Calculated properties

1. IrCo6Ni in P-6m2, neutral Co vacancy (site 2 of 2), 24-atom cell: MVS D(E) averaged from about 0.4 eV below to about 0.4 eV above EF 0.873 states/eV per atom, spin polarization near EF -66.34 %, total spin moment per cell 36.54 μ_B, largest on-site spin moment 1.974 μ_B
2. Ba2SrZn2Ga2 in R-3m, (11-20) surface, 4.5 Å film: r2SCAN surface energy 0.56 J/m2
3. YPd7Si2 in I4/mmm, tetragonal: HSE06 (remark: doubtful: it includes the strain energy of another functional's geometry) E_form -0.93 eV per atom
4. zinc molybdate (ZnMoO4) in P2/c, monoclinic, silicon at the molybdenum position (SiMo), 1 out of 4: PBEsol total spin moment per cell 2 μ_B, largest on-site spin moment 0.484 μ_B
5. Co2MoSi3 in R3m, rhombohedral: vdW-DF3-opt2 theoretical minimum direct energy gap 0.978 eV
6. BaPt2As2 in I4/mmm, tetragonal: HSE06 D(E) averaged from about 0.4 eV below to about 0.4 eV above EF 0.307 states/eV per atom
7. FePd5 in Cmmm, orthorhombic: MEAM (force field) K0 181 GPa
8. Rb2KOCl in Cmcm, (110) surface, 11.8 Å film: optPBE-vdW ionization energy 2.40 eV
9. LaAuCuGa2 in P4/nmm, (110) surface, 8.7 Å film: PBEsol work function φ 3.92 eV
10. Ag2WSe4, Ta substituting for W in a sheet, 1 in 4: PBEsol (remark: doubtful) total spin moment per cell 0.500 μ_B, largest on-site spin moment 0.049 μ_B
11. (10-10) LaAu2ZnGa2 surface in P-3m1, trigonal, slab thickness = 11.4 Å: BEEF-vdW D(E) averaged from about 0.2 eV below to about 0.2 eV above EF 0.590 states/eV per atom
12. double perovskite Sr2AlTaO6 in Fm-3m, Gd substituting for Ta, 1 in 4: N12 theoretical largest energy gap near the Fermi level 2.785 eV, theoretical ε(lowest unoccupied) − ε(highest occupied) 0.000 eV
13. ordered InP0.6As0.4 in C2/m, monoclinic, germanium at the phosphorus position (GeP) (site 2 of 2), 1 out of 9: r2SCAN D(E) averaged from about 0.4 eV below to about 0.4 eV above EF 0.465 states/eV per atom
14. Sr3Pt4Ge2 in C2/m, monoclinic, barium at the strontium position (BaSr) (12-fold site), 1 out of 9: PET-OMat-S (machine-learned potential) substitution energy 0.15 eV
15. Lu3Ru2Ge3 in Cmcm, orthorhombic: HSE06 (remark: doubtful: it includes the strain energy of another functional's geometry) E_form -0.89 eV per atom
16. Ca2SnO4 in Pbam, C substituting for O (5-fold site), 1 in 32: rev-vdW-DF2 theoretical largest energy gap near the Fermi level 1.005 eV, theoretical ε(lowest unoccupied) − ε(highest occupied) 1.005 eV [expt.: undoped Ca2SnO4 (Pbam): band gap = 5.05 eV]
17. IrCoGa2 in P4/mmm, tetragonal, aluminum at the cobalt position (AlCo), 1 out of 8: PBEsol substitution energy 1.44 eV
18. ZrNb3Ti2Ge4 in Amm2, orthorhombic: SevenNet-0 (machine-learned potential) GH 42.09 GPa, Young's modulus (Voigt–Reuss–Hill average) 115.7 GPa, max. Γ phonon freq. (computed cell) 259.0 cm⁻¹, mixing energy relative to Zr2TiGe2 and Nb2TiGe2 in the P4/mbm structure 1.483 meV/atom, VRH Poisson's ratio 0.375, polycrystalline longitudinal elastic wave velocity vl 5.406 km/s
19. TiV2 in I4/mmm, (110) surface, 4.3 Å film: HSE06 theoretical VBM–CBM gap 0.00 eV
20. ordered Sn0.3Ge0.7 in Imm2, orthorhombic, neutral tin vacancy (VSn) (site 3 of 3), 30-atom cell, Sn-rich growth conditions: r2SCAN E_f 2.74 eV
21. Ca6Sn2NF in I4/mmm, As substituting for Sn, 1 in 6: ωB97X theoretical ε(lowest unoccupied) − ε(highest occupied) 0.000 eV
22. (11-20) CoCuSnBi surface in P3m1, trigonal, slab thickness = 4.1 Å: HSE06 work function φ 4.36 eV
23. V2MoPd in P4/mmm: PBEsol E_form -0.12 eV per atom
24. TiMnIrZn, (110) film, roughly 8 Å in thickness, outermost Ti sites occupied by Ta: HSE06 theoretical VBM–CBM gap 0.00 eV